Calculated properties

| formula | space group | system | method | calculated bandgap energy [eV] |
|---|---|---|---|---|
| BeZnPb2As4 | I-42m | - | DFT-LDA | 0.00 |
| CaLi₂InS₄ | #121 | fixed CaAg₂InS₄ cell | HSEsol | 0.00 |
| Cu₂SnS₂Se | #36 | - | HSE03 | 0.44 |
| BiSb₅O₈S | #1 | - | hybrid DFT (HSE06) | 2.56 |
| Ti₄CN₃ | #139 | - | hybrid DFT (HSE06) | 0.00 |
| Hf₂TaSe₄Te₂ | #156 | uniaxially strained by -1% along [11̄00] | HSEsol+SOC | 0.00 |
| Ag₃Cu | #194 | - | DFT-LDA | 0.00 |
| B2NP | P-4m2 | at 4 GPa | hybrid DFT (HSE06) | 2.11 |
| YCrF₆ | #148 | (0001) in-plane biaxial strain of -4.5%, no out-of-plane cell relaxation | r2SCAN+rVV10 | 3.52 |
| CoPt₃ | #12 | (001)-plane biaxial strain: +1.2% | hybrid DFT (HSE06) | 0.00 |
| Cs₂MnCl₄Br₂ | #139 | - | hybrid DFT (HSE06) | 1.58 |
| GaAl3P2As2 | Amm2 | at 6 GPa | hybrid DFT (HSE06) | 1.80 |